Calculated properties

Crystal & Symmetry & Case & Functional & Ionisation energy [eV] \\
\hline
MgLuAlO4 & R3m & (11-20) facet, 6.7 Å thin film & r2SCAN+D3(BJ) & 5.74 \\
MgCdSSe & Cm & (010) facet, 6.3 Å thin film & r²SCAN & 6.25 \\
BaAgI3 & C2/m & (001) facet, 10.2 Å thin film & HSE06 & 6.48 \\
MgCdZnTe3 & Cm & (010) facet, 8.9 Å thin film & HSE06 & 5.98 \\
Ge2PtS2Te2 & C2/m & sheet, 3 layers & HSE06+D3 & 5.87 \\
Rb2ZrBr6 & - & film, in (111) orientation,, ca. 12 Å thick, in the ordered crystal's own setting, outermost Rb sites occupied by Cs & HSE06 & 6.92 \\
Hf2SnS6 & P-31m & sheet, 2 layers & HSE12s & 7.35 \\
BaPbCl4 & P4/mmm & (101) facet, 4.1 Å thin film & rSCAN & 7.24 \\